We ran PBEsol on wurtzite MgS (space group P63mc) and found that its crystallographic density Dx is 2.077 g/cm^3, its mean nearest-neighbor separation is 2.445 Å, its lattice parameter a is 4.027 Å, its cell length c is 6.418 Å and its average distance from the Mg site to its 4 nearest neighbors is 2.447 Å. As measured, MgS (cubic, Fm-3m) has a density of 2.68 g/cm³ (298 K).
We ran r2SCAN on ZrTi2Pd5 (space group P4/mmm, no. 123) and found that its crystallographic density Dx is 9.276 g/cm^3 and its mean nearest-neighbor separation is 2.699 Å.
When ZrPdGe2 (space group P4/nmm, no. 129) is calculated with r2SCAN, the crystallographic density Dx is 8.207 g/cm^3, the mean nearest-neighbor separation is 2.686 Å, the lattice parameter a is 3.883 Å, the cell length c is 9.201 Å and the average distance from the Pd site to its 4 nearest neighbors is 2.576 Å.
We ran r2SCAN on ordered Ta2In0.5Ga0.5 (space group C2/m, no. 12) and found that its crystallographic density Dx is 13.92 g/cm^3, its mean nearest-neighbor separation is 2.831 Å, its lattice parameter a is 9.635 Å, its unit-cell edge length b is 3.489 Å, its cell length c is 6.898 Å and its β (conventional cell) is 110.8 °.
When Ba2IrZnO6 (space group Fm-3m, no. 225) is calculated with r2SCAN, the crystallographic density Dx is 7.820 g/cm^3, the mean nearest-neighbor separation is 2.150 Å, the lattice parameter a is 8.111 Å and the average distance from the Ba site to its 6 nearest neighbors is 2.869 Å.
When BaAu2As2 (space group P21/m, no. 11) is calculated with r2SCAN, the crystallographic density Dx is 9.757 g/cm^3, the mean nearest-neighbor separation is 2.787 Å, the lattice parameter a is 4.792 Å, the unit-cell edge length b is 4.685 Å, the cell length c is 10.32 Å and the β (conventional cell) is 90.24 °.
When Pb2SnSiAs4 (space group I-4, no. 82) is calculated with r2SCAN, the crystallographic density Dx is 6.447 g/cm^3, the mean nearest-neighbor separation is 2.549 Å, the lattice parameter a is 7.034 Å, the cell length c is 8.965 Å and the average distance from the As site to its 2 nearest neighbors is 2.484 Å.
We ran r2SCAN on LaCdPb (space group P63mc, no. 186) and found that its crystallographic density Dx is 8.774 g/cm^3, its mean nearest-neighbor separation is 3.124 Å, its lattice parameter a is 5.129 Å, its cell length c is 7.618 Å and its average distance from the Cd site to its 10 nearest neighbors is 3.359 Å.
We ran r2SCAN on CdMnS2 (space group R3m) (remark: not the ground state) and found that its crystallographic density Dx is 4.038 g/cm^3, its mean nearest-neighbor separation is 2.455 Å, its lattice parameter a is 4.074 Å, its cell length c is 19.87 Å and its average distance from the S site to its 4 nearest neighbors is 2.493 Å.
We ran r2SCAN on Mg2Ru2Ga3 (space group C2/m, no. 12) and found that its crystallographic density Dx is 6.711 g/cm^3, its mean nearest-neighbor separation is 2.576 Å, its lattice parameter a is 9.447 Å, its unit-cell edge length b is 3.808 Å, its cell length c is 6.664 Å and its β (conventional cell) is 108.3 °.
When Zr3CrAl3Si2 (space group P-62m) is calculated with r2SCAN, the crystallographic density Dx is 5.027 g/cm^3, the mean nearest-neighbor separation is 2.652 Å, the lattice parameter a is 6.608 Å, the cell length c is 4.043 Å and the average distance from the Cr site to its 9 nearest neighbors is 2.654 Å.
When Na3Nb2S11 (space group C2/c, no. 15) is calculated with PBEsol, the crystallographic density Dx is 2.661 g/cm^3, the mean nearest-neighbor separation is 2.274 Å, the lattice parameter a is 33.74 Å, the unit-cell edge length b is 7.723 Å, the cell length c is 12.00 Å and the β (conventional cell) is 104.2 °.
When Ni2S (space group Cmcm) is calculated with r2SCAN+rVV10, the crystallographic density Dx is 5.890 g/cm^3, the mean nearest-neighbor separation is 2.152 Å, the lattice parameter a is 3.492 Å, the unit-cell edge length b is 13.55 Å, the cell length c is 3.561 Å and the average distance from the S site to its 4 nearest neighbors is 2.156 Å.
When C8H7NTe2 (space group P21, no. 4) is calculated with HSE06+D3, the crystallographic density Dx is 2.511 g/cm^3, the mean nearest-neighbor separation is 1.213 Å, the lattice parameter a is 4.155 Å, the unit-cell edge length b is 7.522 Å, the cell length c is 15.76 Å and the β (conventional cell) is 90.34 °.
We ran r2SCAN on GaTlF6 (space group R-3, no. 148) and found that its crystallographic density Dx is 6.073 g/cm^3, its mean nearest-neighbor separation is 1.933 Å, its lattice parameter a is 5.088 Å, its cell length c is 14.20 Å and its average distance from the Ga site to its 6 nearest neighbors is 1.898 Å.
We ran PBEsol on Hf3RuCo2 (space group P-3m1) and found that its crystallographic density Dx is 13.26 g/cm^3, its mean nearest-neighbor separation is 2.710 Å, its lattice parameter a is 4.467 Å, its cell length c is 10.94 Å and its average distance from the Ru site to its 8 nearest neighbors is 2.745 Å.
When HfCo7 (space group P-6m2, no. 187) is calculated with PBEsol, the crystallographic density Dx is 10.74 g/cm^3, the mean nearest-neighbor separation is 2.445 Å, the lattice parameter a is 5.093 Å, the cell length c is 4.067 Å and the average distance from the Hf site to its 12 nearest neighbors is 2.561 Å.
We ran PBEsol on NbCo4Ti5 (space group P4/mmm, no. 123) and found that its crystallographic density Dx is 6.958 g/cm^3, its mean nearest-neighbor separation is 2.576 Å, its lattice parameter a is 2.954 Å, its cell length c is 15.53 Å and its average distance from the Ti site to the atoms in its nearest-neighbour shell is 2.550 Å.
We ran PBEsol on Ge4Sn2STe5 (space group P3m1, no. 156) and found that its crystallographic density Dx is 6.244 g/cm^3, its mean nearest-neighbor separation is 2.860 Å, its lattice parameter a is 4.189 Å, its cell length c is 20.96 Å and its average distance from the Ge site to its 6 nearest neighbors is 2.951 Å.
We ran r2SCAN on Ir2CuAl4 (space group R-3m, no. 166) and found that its crystallographic density Dx is 9.029 g/cm^3, its mean nearest-neighbor separation is 2.503 Å, its lattice parameter a is 4.212 Å, its cell length c is 19.97 Å and its average distance from the Ir site to its 11 nearest neighbors is 2.651 Å.
We ran r2SCAN+D3(BJ) on elemental sulfur (space group P41212, no. 92) (at 4 GPa) and found that its crystallographic density Dx is 2.715 g/cm^3, its mean nearest-neighbor separation is 1.911 Å and its smallest separation between any sulfur atom and another atom is 1.911 Å. Measurements on S (octahedral (orthorhombic), Fddd) at ambient pressure find a density of 2.07 g/cm³ (273 K).
We ran r2SCAN on SrCaTi2O6 (space group I-42m) and found that its crystallographic density Dx is 4.567 g/cm^3, its mean nearest-neighbor separation is 2.069 Å, its lattice parameter a is 5.443 Å, its cell length c is 7.842 Å and its average distance from the Ti site to its 6 nearest neighbors is 1.957 Å.
We ran r2SCAN on Sc8SnSi3N2 (space group Amm2, no. 38) and found that its crystallographic density Dx is 3.758 g/cm^3, its mean nearest-neighbor separation is 2.388 Å, its lattice parameter a is 6.024 Å, its unit-cell edge length b is 6.022 Å, its cell length c is 14.39 Å and its average distance from the Si site to its 9 nearest neighbors is 2.954 Å.
We ran r2SCAN on BaPbAu2As2 (space group P-3m1) and found that its crystallographic density Dx is 9.640 g/cm^3, its mean nearest-neighbor separation is 2.842 Å, its lattice parameter a is 4.489 Å, its cell length c is 8.766 Å and its average distance from the Pb site to its 12 nearest neighbors is 3.310 Å.